Calculated properties

The (010) face of As4 Mo1 V1 (Cm) (4.9 Å film) was studied in DFT (LDA) (remark: doubtful: it includes the strain energy of another functional's geometry), where its surface energy equals 1.81 J/m^2. B1 Rh3 Sn1 (P4/mbm) was studied in DFT-r2SCAN, where its a-axis length equals 5.722 angstrom, its unit cell dimension c equals 4.249 angstrom, its theoretical density equals 10.46 g/cm³, its ⟨d_NN⟩ equals 2.197 angstrom and its minimum interatomic distance equals 2.078 angstrom. Within r²SCAN+SOC, the (100) face of Ag8 Pd1 (I4/mmm) (8.6 Å film) is found to have an electronic density of states near the Fermi level (within about 0.2 eV) of 0.317 states/eV per atom. Within DFT-HSE06, the (010) face of Pd3 Te2 (Ibam) (5.5 Å film) is found to have an electronic density of states near the Fermi level (within about 0.2 eV) of 0.553 states/eV per atom. Within DFT-HSE06, a neutral H interstitial in WMo3S6Te2 (Pm) (24-atom cell, from the pure elements) (remark: doubtful: it includes the strain energy of another functional's geometry) is found to have a ΔE_f of 1.51 eV. Within HISS, the (11-20) face of B1 Ga3 N3 P1 (P3m1) (6.4 Å film) is found to have a computed band gap of 2.62 eV. Within HSE12s, Cu2CdSnS3Se (Cm) (remark: doubtful) is found to have a computed maximum gap around the Fermi energy of 1.337 eV. The (010) surface of ZnSiO3 (Pnc2) (14.4 Å film) was studied in DFT-HSE06, where its computed minimum direct energy gap equals 4.673 eV. Co5 Ir1 V6 (Immm) was studied in DFT-HSE06, where its electronic density of states near the Fermi level (within about 0.4 eV) equals 0.329 states/eV per atom, its spin polarisation in the vicinity of the Fermi level equals 67.10 % and its maximum spin magnetic moment on a single atom equals 1.818 Bohr magnetons. Within rVV10, C1 Se2 Ta1 V1 (P3m1) (remark: without LO-TO splitting) is found to have an ω_max(Γ) of 559 cm^-1. A neutral Se vacancy (next to 1 Hf and 2 Sn) in HfSn3S5Se3 (Pm) (36-atom cell, from the pure elements) was studied in r²SCAN+D3(BJ)-ATM (remark: doubtful: it includes the strain energy of another functional's geometry), where its ΔE_f equals 2.10 eV. Within r²SCAN+SOC, the (111) face of Sr1 Tl3 (Pm-3m) (11.3 Å film) (remark: doubtful: the cells may differ in a second way, such as a distortion that only some of them made, so their differences needn't come from the stated change) is found to have an electronic density of states near the Fermi level (within about 0.2 eV) of 0.631 states/eV per atom. Na substituting for Sr (next to 12 Al and 4 Sr) in Sr3CaAl8 (P3m1) (1 in 9) was studied in mBEEF (remark: doubtful: the cell isn't fully relaxed), where its electronic density of states near the Fermi level (within about 0.4 eV) equals 0.441 states/eV per atom. Within DFT-r2SCAN, Co3 Nb4 (P6/mmm) is found to have a volume per atom of 14.4 Å³ per atom. Within DFT-PBEsol, Ca1 Co1 F4 (I41/a) is found to have a ΔH_f of -2.76 eV/atom. Hf1 N4 Nb1 Zr2 (R3m) was studied in DFT-PBEsol, where its volume per atom equals 11.4 Å³ per atom. S6 Sn1 Sr5 (C2/m) was studied in PET-MAD-S 1.6 (machine-learned potential), where its volume per atom equals 27.2 Å³ per atom. NiAu4Cu3Sn4 (Pmmm) was studied in r²SCAN+SOC, where its electronic density of states near the Fermi level (within about 0.4 eV) equals 0.359 states/eV per atom. Within HSE12s, substitutional gold on the nickel site (Au_Ni) in B2 Ni1 O6 V1 (R-3) (1 in 4) (remark: not the ground state) is found to have a total spin moment m_s of the cell of 9 Bohr magnetons and a maximum spin magnetic moment on a single atom of 1.818 Bohr magnetons. Within DFT-HSE06, Ru substituting for Au in delta-AuSn (P63/mmc) (1 in 16) (remark: doubtful) is found to have a substitution energy E_sub of 0.21 eV. The (11-20) face of Ga1 Ge1 Mg4 Pt2 (P-6m2) (8.7 Å film) was studied in DFT-r2SCAN, where its computed band gap equals 0.00 eV. Within PET-OMat-S (machine-learned potential), In8Bi4Se3S (C222) (remark: doubtful: the cell and its end members may not have kept one structure) is found to have a mixing enthalpy with respect to I41/amd In2BiSe and I41/amd In2BiS of 1.439 meV/atom. A neutral Al vacancy (site 1 of 2) in GaAlSb2 (C222) (24-atom cell, from the pure elements) was studied in PET-OMat-S (machine-learned potential), where its ΔE_f equals 2.16 eV. The (110) surface of Sc5Bi4Se (I4/mmm) (11.7 Å film) was studied in DFT-HSE06 (remark: doubtful: it includes the strain energy of another functional's geometry), where its surface energy equals 0.41 J/m^2.